hybrid DFT (HSE06) gives V_O+H near the interface of the HfO2/SiO2/Si(001) stack (model 2) (a-SiO2, 0.8 Å from interface 1 = upper Si(001) surface in contact with SiO2) (remark: one site in one model; the passivant doesn't stay bonded at the defect; its depth differs with its charge) a net spin moment (charge state -1) of 0.00 μB, a length of the H atom's shortest bond, to Si (charge state -1) of 1.640 Å and an intrinsic atomic orbital (IAO) charge of the H atom (charge state -1) of -0.23 e.

DFT (r2SCAN) gives gallium sesquioxide (#167) (corundum phase, under uniaxial tensile stress in the [10-10] direction) (remark: this method missed its lab check) an ideal tensile strength (first peak of the true stress) of 16.9 GPa and a ratio of the ideal strength to the Young's modulus of 0.056.